- Sc₂InAl₃N₆ (space group P3m1): PBEsol elastic Debye temperature 818.0 K
- BaCaTiSnO₆ (space group F4̄3m): rigid-ion Morse (force field) elastic Debye temperature 556.2 K
- Sc₄InGaN₆ (space group P2/m): PBEsol elastic Debye temperature 688.0 K
- K₂NaLiZn₂Se₄ (space group C222): PBEsol elastic Debye temperature 202.4 K
- TiSiC2 (space group Pmn21): PBEsol elastic Debye temperature 668.1 K
- Nb₂MoRh (space group Fm3̄m): PBEsol elastic Debye temperature 384.5 K
- CuAg (space group P6̄m2): PBEsol elastic Debye temperature 283.9 K
- W2RuNi (space group Pmm2): HSE06 elastic Debye temperature 349.2 K
- InSb₂O₄Br (space group P4/mmm): HSE06 elastic Debye temperature 328.6 K
- Pb₂SiGe₂ (space group Cm): PBEsol elastic Debye temperature 191.7 K
- LiTaO₂ (space group P6₃/mmc): PBEsol elastic Debye temperature 538.2 K
- NbMoRhAl5 (space group Pmm2): PBEsol elastic Debye temperature 476.0 K
- V₂Pt₃Pd (space group Pmm2): PBEsol elastic Debye temperature 386.9 K
- PtCu2Ga (space group P4/mmm): HSE06 elastic Debye temperature 285.5 K
- CuCd₂GaS₄ (space group I4̄): PBEsol elastic Debye temperature 278.4 K
- InB₂N₂P (space group I4̄m2): r2SCAN elastic Debye temperature 716.2 K